Computed values

formula, space group, case, theory, remark, "equilibrium activation energy for diffusion by the W vacancy mechanism, relative to its most stable site (W-rich limit) [eV]", "Q (V_W mechanism, equilibrium, C-rich, from the most stable site) [eV]"
W₂C, No. 162, "dissolved Ge, chemical-potential range limited by precipitation of the pure elements or by vacancies forming spontaneously, without other compounds as competing phases", PBEsol on r2SCAN geometries, the same calculation in r2SCAN missed its lab check, 3.74, 3.64